According to ωB97M-V//r²SCAN+rVV10, the reaction Ge-H* + GaMe3 → Ge-GaMe2* + CH4 (ligand exchange on a hydrogen-ended surface) on H-passivated Ge(100)-(2×1), each dimer atom bonded to one H (cell cross-section 1.28 nm² parallel to the surface) (remark: not checked against measurements) has an adsorption energy prior to reaction, negative for binding of -0.56 eV, a reaction energy after desorption of the gaseous product, relative to the separated reactants of -1.07 eV, an E_rxn with the gaseous product still adsorbed, relative to the separated reactants of -1.24 eV and a desorption energy of the gas-phase product of 0.17 eV. According to hybrid DFT (HSE06), oxygen vacancy in amorphous In–Ga–O (In:Ga = 1:1) (180-atom cell, configuration 1, Fermi energy at the conduction band edge, ½O₂ reference) (remark: a learned potential made the glass; not checked against measurements) has a formation energy of the energetically most favourable site, charge +2 of 1.53 eV.